First-principles data

| Compound | Space group | Case | measured | Theory | Calculated E_gap [eV] |
|---|---|---|---|---|---|
| Bi1 Sb1 Se4 Sn1 | R3m, No. 160 | 2D sheet, 2-layer | - | vdW-DF-cx | 0.38 |
| Cu2 Ni1 (010) | Immm, No. 71 | slab thickness = 8.8 Å | - | r2SCAN meta-GGA | 0.00 |
| c-boron monophosphide (110) | - | slab thickness = 19.2 Å | bulk BP (zinc blende, F-43m): band gap = 1.97 eV (single crystal, 298 K, indirect, electroluminescence) | DFT (PBEsol) | 0.27 |
| ordered Sr0.5Ca0.5Mo0.5W0.5O4 | I-4, No. 82 | - | - | DFT (PBE) | 3.70 |
| Ge2 Pd1 Pt1 (100) | Pmn21, No. 31 | slab thickness = 5.5 Å | - | DFT (PBEsol) | 0.00 |
| Bi1 Na1 Se2 | Fd-3m, No. 227 | - | - | HSE06@PBE | 1.95 |
| Co3 Pd1 (100) | Imm2, No. 44 | slab thickness = 3.9 Å | - | DFT (PBE) | 0.00 |
| Co2 Ge2 La1 (100) | I4/mmm, No. 139 | slab thickness = 8.0 Å | - | DFT (PBEsol) | 0.00 |
| beta-trisilicon tetranitride (0001) | P63/m, No. 176 | slab thickness = 5.8 Å | bulk Si3N4 (amorphous): band gap = 5.0 eV (298 K) | HSE06@PBE | 3.72 |
| ordered ZnS0.75Se0.25 | P3m1, No. 156 | - | - | DFT (PBEsol) | 1.59 |
| cubic cadmium monosulfide (110) | F-43m, No. 216 | slab thickness = 4.2 Å | bulk CdS (zincblende, F-43m): band gap = 2.4 eV (300 K, direct) | HSE06@PBE | 2.96 |
| beta-Sn | I41/amd | (110) surface, 8.4 Å film | bulk Sn (I41/amd): band gap = 0 eV (a metal, no gap) | DFT-LDA | 0.00 |